First-principles data

With r2SCAN with HSE06's shift, we obtain for amorphous Ge₀.₁₁Sb₀.₁₁Se₀.₇₈ (remark: a learned potential made the glass; this method failed a lab check: Tauc gap, between like materials) a theoretical Eg (Tauc) of 1.408 eV.

With r2SCAN with HSE06's shift, we obtain for amorphous In78Ga17Sn5 oxide (remark: a learned potential made the glass) an index of refraction at 633 nm of 2.107.